Calculated properties

Compound	Symmetry	Functional	Result
Zr$_{10}$RhSnSb$_4$	I422	DFT-r2SCAN	bare conduction-electron plasma energy E$_p$ 2.25 eV; unscreened plasma energy (minimum over polarisation directions) 1.58 eV; energy of the lowest plasmon mode 16.88 eV; −ε$_1$/ε$_2$ at 633 nm 0.14; solar absorptance of an opaque sample 44 %; daylight transmission at 10 nm thickness 34 %
LaInTeO$_6$	P$\bar{3}$1c	DFT-r2SCAN	bulk modulus K 133 GPa
Sc$_5$Ni$_2$Te$_2$	Pnma	DFT-r2SCAN	bulk modulus K 76 GPa
C$_{15}$H$_{19}$NO$_4$	P$\bar{1}$	r2SCAN+rVV10	average C Bader charge 0.30 e; average H Bader charge 0.09 e; average O Bader charge -1.23 e; average N Bader charge -1.33 e